Calculated properties

Crystal, Case, Theory, Remark, Result
gaseous ZnCl(NEt2), name: chloro(diethylamido)zinc, binary-encounter-Bethe (BEB) theory on Hartree-Fock orbitals with an ωB97M-V threshold, not checked against measurements, peak value of the total electron ionisation cross-section Q_ion 18.3 Å²; electron energy at the peak of the ionisation cross section 78 eV
gaseous ZrH2F, name: fluorodihydridozirconium, binary-encounter-Bethe (BEB) theory on Hartree-Fock orbitals with an ωB97M-V threshold, not checked against measurements; Hartree-Fock's electronic state may differ from DFT's, peak value of the total electron ionisation cross-section Q_ion 6.48 Å²; electron energy at the peak of the ionisation cross section 73 eV
gaseous Mo(NtBu)2Me2, name: bis(tert-butylimido)dimethylmolybdenum, binary-encounter-Bethe (BEB) theory on Hartree-Fock orbitals with an ωB97M-V threshold, not checked against measurements; Hartree-Fock's electronic state may differ from DFT's, peak value of the total electron ionisation cross-section Q_ion 35.2 Å²; electron energy at the peak of the ionisation cross section 76 eV
gaseous SiH2I2, name: diiodosilane, binary-encounter-Bethe (BEB) theory on Hartree-Fock orbitals with an ωB97M-V threshold, not checked against measurements, peak value of the total electron ionisation cross-section Q_ion 14.1 Å²; electron energy at the peak of the ionisation cross section 56 eV
gaseous ZnEt2(NHMe2), name: (dimethylamine)diethylzinc, binary-encounter-Bethe (BEB) theory on Hartree-Fock orbitals with an ωB97M-V threshold, not checked against measurements, peak value of the total electron ionisation cross-section Q_ion 22.4 Å²; electron energy at the peak of the ionisation cross section 76 eV
gaseous OsO2Cl, name: chlorodioxoosmium, binary-encounter-Bethe (BEB) theory on Hartree-Fock orbitals with an ωB97M-V threshold, not checked against measurements; Hartree-Fock's electronic state may differ from DFT's, peak value of the total electron ionisation cross-section Q_ion 9.29 Å²; electron energy at the peak of the ionisation cross section 88 eV
gaseous MoMeF, name: fluoro(methyl)molybdenum, binary-encounter-Bethe (BEB) theory on Hartree-Fock orbitals with an ωB97M-V threshold, not checked against measurements; Hartree-Fock's electronic state may differ from DFT's, peak value of the total electron ionisation cross-section Q_ion 8.97 Å²; electron energy at the peak of the ionisation cross section 80 eV
gaseous SiCl3(O2CH), name: trichloro(formato)silane, binary-encounter-Bethe (BEB) theory on Hartree-Fock orbitals with an ωB97M-V threshold, not checked against measurements, peak value of the total electron ionisation cross-section Q_ion 14.9 Å²; electron energy at the peak of the ionisation cross section 81 eV
gaseous HOCO, name: hydroxyformyl radical, binary-encounter-Bethe (BEB) theory on Hartree-Fock orbitals with an ωB97M-V threshold, -, peak value of the total electron ionisation cross-section Q_ion 4.42 Å²
gaseous SiF2Cl, name: chlorodifluorosilyl radical, binary-encounter-Bethe (BEB) theory on Hartree-Fock orbitals with an ωB97M-V threshold, -, peak value of the total electron ionisation cross-section Q_ion 7.03 Å²
gaseous BMe2(OSiMe3), name: dimethyl(trimethylsiloxy)borane, binary-encounter-Bethe (BEB) theory on Hartree-Fock orbitals with an ωB97M-V threshold, not checked against measurements, peak value of the total electron ionisation cross-section Q_ion 20.3 Å²; electron energy at the peak of the ionisation cross section 76 eV
gaseous PCl2(OSiMe3), name: dichloro(trimethylsiloxy)phosphine, binary-encounter-Bethe (BEB) theory on Hartree-Fock orbitals with an ωB97M-V threshold, not checked against measurements, peak value of the total electron ionisation cross-section Q_ion 21.4 Å²; electron energy at the peak of the ionisation cross section 74 eV
gaseous GeCl(OH), name: chloro(hydroxo)germanium, binary-encounter-Bethe (BEB) theory on Hartree-Fock orbitals with an ωB97M-V threshold, not checked against measurements, peak value of the total electron ionisation cross-section Q_ion 7.94 Å²; electron energy at the peak of the ionisation cross section 72 eV
gaseous Mo(dmae)2, name: bis(2-dimethylaminoethoxo)molybdenum, binary-encounter-Bethe (BEB) theory on Hartree-Fock orbitals with an ωB97M-V threshold, not checked against measurements; Hartree-Fock's electronic state may differ from DFT's; a ground state's spin is unsure, peak value of the total electron ionisation cross-section Q_ion 33.8 Å²; electron energy at the peak of the ionisation cross section 79 eV
gaseous IrH(PF3)4, name: hydridotetrakis(trifluorophosphine)iridium, binary-encounter-Bethe (BEB) theory on Hartree-Fock orbitals with an ωB97M-V threshold, not checked against measurements; Hartree-Fock's electronic state may differ from DFT's, peak value of the total electron ionisation cross-section Q_ion 24.2 Å²; electron energy at the peak of the ionisation cross section 110 eV
gaseous MoF5(SH), name: pentafluoro(sulfanyl)molybdenum, binary-encounter-Bethe (BEB) theory on Hartree-Fock orbitals with an ωB97M-V threshold, not checked against measurements; Hartree-Fock's electronic state may differ from DFT's, peak value of the total electron ionisation cross-section Q_ion 10.9 Å²; electron energy at the peak of the ionisation cross section 108 eV
gaseous InH3(CO), name: carbonyltrihydridoindium, binary-encounter-Bethe (BEB) theory on Hartree-Fock orbitals with an ωB97M-V threshold, not checked against measurements, peak value of the total electron ionisation cross-section Q_ion 7.96 Å²; electron energy at the peak of the ionisation cross section 77 eV
gaseous GaFCl2, name: dichlorofluorogallium, binary-encounter-Bethe (BEB) theory on Hartree-Fock orbitals with an ωB97M-V threshold, -, peak value of the total electron ionisation cross-section Q_ion 8.99 Å²
gaseous MgH(NHMe), name: hydrido(methylamido)magnesium, binary-encounter-Bethe (BEB) theory on Hartree-Fock orbitals with an ωB97M-V threshold, not checked against measurements, peak value of the total electron ionisation cross-section Q_ion 9.01 Å²; electron energy at the peak of the ionisation cross section 64 eV
gaseous RuI2(CO)2, name: dicarbonyldiiodoruthenium, binary-encounter-Bethe (BEB) theory on Hartree-Fock orbitals with an ωB97M-V threshold, not checked against measurements; Hartree-Fock's electronic state may differ from DFT's, peak value of the total electron ionisation cross-section Q_ion 19.4 Å²; electron energy at the peak of the ionisation cross section 67 eV
gaseous BMe2(O2CH), name: (formato)dimethylborane, binary-encounter-Bethe (BEB) theory on Hartree-Fock orbitals with an ωB97M-V threshold, not checked against measurements, peak value of the total electron ionisation cross-section Q_ion 11.7 Å²; electron energy at the peak of the ionisation cross section 84 eV
gaseous Ru(CO)3(NH3), name: amminetricarbonylruthenium, binary-encounter-Bethe (BEB) theory on Hartree-Fock orbitals with an ωB97M-V threshold, not checked against measurements; Hartree-Fock's electronic state may differ from DFT's, peak value of the total electron ionisation cross-section Q_ion 17.2 Å²; electron energy at the peak of the ionisation cross section 85 eV
gaseous ZnMe(Me-amd), "name: (N,N'-dimethylacetamidinato)(methyl)zinc", binary-encounter-Bethe (BEB) theory on Hartree-Fock orbitals with an ωB97M-V threshold, not checked against measurements, peak value of the total electron ionisation cross-section Q_ion 19.8 Å²; electron energy at the peak of the ionisation cross section 79 eV
gaseous GeHMe2Cl, name: chlorodimethylgermane, binary-encounter-Bethe (BEB) theory on Hartree-Fock orbitals with an ωB97M-V threshold, not checked against measurements, peak value of the total electron ionisation cross-section Q_ion 12.5 Å²; electron energy at the peak of the ionisation cross section 70 eV